Simulation summary

compound; symmetry; case; method; remark; result
Ti₃Co₄Cu; R3̄m; -; vdW-DF3-opt2; -; D(E) averaged from about 0.4 eV below to about 0.4 eV above EF 0.789 states/eV per atom
Fe₄MnSi₇; I4/mmm; middle pair; DFT (PBEsol); -; "D(E) averaged from about 0.4 eV below to about 0.4 eV above EF 0.446 states/eV per atom; near-EF spin polarization 17.01 %; net spin magnetic moment per cell 7.679 μ_B; maximum local spin moment 2.956 μ_B; pair binding energy (negative = bound) 0.506 eV"
Ni₃Ga₇; Im3̄m; platinum at the nickel position, 1 in 12; hybrid DFT (HSE06); -; D(E) averaged from about 0.4 eV below to about 0.4 eV above EF 0.193 states/eV per atom
Ti5Se4; I4/m; Sc substituting for Ti (7-fold site), 1 in 15; hybrid DFT (HSE06); -; D(E) averaged from about 0.4 eV below to about 0.4 eV above EF 0.558 states/eV per atom
RhCo₇; P6̄m2; -; DFT (r2SCAN); -; "D(E) averaged from about 0.4 eV below to about 0.4 eV above EF 0.824 states/eV per atom; near-EF spin polarization -63.52 %; maximum local spin moment 1.863 μ_B"
Hf3ZrCN3; Pm-3m; neutral O interstitial, 32-atom cell; MS2; -; D(E) averaged from about 0.4 eV below to about 0.4 eV above EF 0.231 states/eV per atom
gold (Au); C2/m; (110) surface plane, 9.9 Å film; DFT (r2SCAN); -; D(E) averaged from about 0.4 eV below to about 0.4 eV above EF 0.281 states/eV per atom
Sr3Al2Sn4; C2/m; -; hybrid DFT (HSE06); -; D(E) averaged from about 0.4 eV below to about 0.4 eV above EF 0.124 states/eV per atom
Sc6WSi7; C2; middle pair; hybrid DFT (HSE06); doubtful: the average over energy may be far from the value at the Fermi level itself, and can even change the other way; D(E) averaged from about 0.4 eV below to about 0.4 eV above EF 0.393 states/eV per atom
Zr4CoGa; P4/mcc; neutral Co vacancy, 24-atom cell; HSE03; -; D(E) averaged from about 0.4 eV below to about 0.4 eV above EF 1.057 states/eV per atom
PtAg₃; Pm3̄m; lithium at the silver position, 1 in 24; DFT (PBEsol); -; D(E) averaged from about 0.4 eV below to about 0.4 eV above EF 0.349 states/eV per atom
Zr₄CoNi₃; Pmm2; tungsten at the zirconium position (next to 4 Co and 3 Ni), 1 in 16; r2SCAN+SOC; -; D(E) averaged from about 0.4 eV below to about 0.4 eV above EF 0.671 states/eV per atom
NbW3Se7Te; P3m1; neutral Se vacancy (site 3 of 7), 48-atom cell; GFN1-xTB (tight binding); -; D(E) averaged from about 0.4 eV below to about 0.4 eV above EF 0.395 states/eV per atom
Ti₄Ag₃; I4/mmm; hafnium at the titanium position (site 1 of 2), 1 in 20; optB88-vdW; -; D(E) averaged from about 0.4 eV below to about 0.4 eV above EF 0.718 states/eV per atom
Zr₂ZnN; P6₃/mmc; boron at the nitrogen position, 25% B; hybrid DFT (HSE06); -; D(E) averaged from about 0.4 eV below to about 0.4 eV above EF 0.426 states/eV per atom
PtAgCuAl3; Pmm2; neutral Al-on-Cu antisite, 24-atom cell; hybrid DFT (HSE06); -; D(E) averaged from about 0.4 eV below to about 0.4 eV above EF 0.327 states/eV per atom
ZrTa2; Fd-3m; neutral Ta vacancy, 24-atom cell; r2SCAN+SOC; -; D(E) averaged from about 0.4 eV below to about 0.4 eV above EF 1.327 states/eV per atom
B11 TiAu; -; zirconium at the gold position, 1 in 16; hybrid DFT (HSE06); -; D(E) averaged from about 0.4 eV below to about 0.4 eV above EF 0.459 states/eV per atom
Ru4NiAl2Ge3; Cm; -; DFT (r2SCAN); -; "D(E) averaged from about 0.4 eV below to about 0.4 eV above EF 0.373 states/eV per atom; ΔE_mix vs. C2/m Ru₄NiGe₅ and C2/m Ru₄NiAl₅ -47.59 meV atom⁻¹"
L12 Ni3Fe; Pm-3m; Ge substituting for Fe, 1 in 8; DFT (PBEsol); -; "D(E) averaged from about 0.4 eV below to about 0.4 eV above EF 0.864 states/eV per atom; near-EF spin polarization -54.03 %; net spin magnetic moment per cell 33.4 μ_B; maximum local spin moment 2.879 μ_B"
NbMoS₂Se₂; Pm; neutral vacancy on the sulfur sublattice (site 3 of 4), 24-atom cell; DFT (LDA); -; D(E) averaged from about 0.4 eV below to about 0.4 eV above EF 0.541 states/eV per atom
Zr₃MoRu₂Si₃; Cm; niobium at the zirconium position (site 1 of 2), 1 in 9; WC; -; D(E) averaged from about 0.4 eV below to about 0.4 eV above EF 0.410 states/eV per atom
SrMgIrGe₂; I4̄m2; -; DFT (r2SCAN); -; D(E) averaged from about 0.4 eV below to about 0.4 eV above EF 0.526 states/eV per atom
Ba₂Au₆ZnGa; R3̄m; cadmium at the gallium position, 1 in 4; optB88-vdW; -; D(E) averaged from about 0.4 eV below to about 0.4 eV above EF 0.381 states/eV per atom